dielectric-dependent r²SCAN hybrid on r²SCAN geometries run on gallium nitride in P6_3mc, Li interstitial at a threading edge dislocation, Burgers vector 1/3⟨11-20⟩, line along [0001], glide plane (1-100), core structure: 5/7 ring, one defect per 10.4 Å of line (remark: the same calculation in r2SCAN missed its lab check in Si) finished: dislocation binding energy of the defect with charge +1, positive if attractive = 1.99 eV
ωB97M-V//r²SCAN+rVV10 run on butanal adsorbed on amorphous SiO2 with 4.1 OH per nm², coverage 0.69 per nm², intact (remark: the same calculation in r2SCAN+rVV10 missed its lab check; one small patch, and a learned potential made the glass; the surface is metastable, as it has a lower form; at best metastable, as a reacted form is lower in r2SCAN+rVV10) finished: binding energy to the surface (negative if bound) = -1.20 eV
LC-ωPBE-D3(BJ)/SMD//B3LYP-D4 run on Si-O bond breaking by H2PO4⁻(aq) in SiO2 modeled as a SiF3-OSiH3 cluster, 3 further explicit waters, etchant at 1 mol/L, associative path (remark: this method missed its lab check; in ωB97M-V/SMD it lies below a neighboring minimum, so is no barrier from that side) finished: ΔG(TS4) vs. separated reactants (H transfer, 25 °C) = -5.9 kJ mol⁻¹
HSE06 on r²SCAN geometries run on aluminum nitride in F-43m, extrinsic SF on (111) finished: potential energy offset for electrons across the fault, cation-face side minus anion-face side = 0.496 eV
r²SCAN ΔSCF on r²SCAN+rVV10 geometries run on clean amorphous InGaZnO4, surface O atom (bonded to Ga and In; level with the surface's top heavy atom; one of 2 alike) (remark: its lab check passed, but had no case like this; one small patch, and a learned potential made the glass) finished: O 1s core-electron binding energy (CEBE) relative to vacuum after calibration to a single measured line = 535.19 eV, XPS chemical shift of O 1s from the substrate component = -0.85 eV, O 1s initial-state shift vs. the substrate line = -0.94 eV, final-state contribution to the O 1s core-level shift relative to the substrate peak = 0.09 eV
r²SCAN+rVV10 run on 180° (010) wall between ferroelectric domains of Pca21 orthorhombic Hf0.5Zr0.5O2, with the tetragonal pattern reversed and the polar layers in register, which is locally Pbca, cations ordered in planes that alternate along c, at +1% biaxial strain across the polar axis (remark: not checked against measurements) finished: domain wall energy = -9 mJ/m², barrier for rigid one-step wall motion, O staying in its cation tetrahedron = 600.1 mJ/m², critical field for rigid domain-wall motion at 0 K with oxygen remaining in its cation tetrahedron = 39 MV/cm, difference in polarization between the two sides of the wall, O staying in its cation tetrahedron = 100.6 μC cm⁻², expansion normal to the domain wall = -3 pm
harmonic transition-state theory on r²SCAN+rVV10//rev-vdW-DF2 run on dissociation of adsorbed SiCl4 into SiCl3* and Cl* on Si-terminated TaSi2(10-12) (remark: the same calculation in rev-vdW-DF2 missed its lab check on barriers) finished: log10 k_f(200 °C) in s⁻¹ = 6.2, log10 k_f(300 °C) in s⁻¹ = 7.3, log10 k_f(400 °C) in s⁻¹ = 8.0, log10(k_rev/s⁻¹) at 300 °C, per site at unit coverages = -1.9, log10 of the reactive sticking probability at 300 °C = -5.1
rev-vdW-DF2 run on SiHN(CH3)2 on the silicon-terminated PtSi(011) surface, Miller index referred to axes b < a < c finished: sum of net atomic Bader charges over the adsorbate = 0.10 e, work-function difference between the surface with and without the adsorbate, one adsorbate per 1.58 nm² = -0.84 eV, highest-frequency harmonic mode of the adsorbate = 3035 1/cm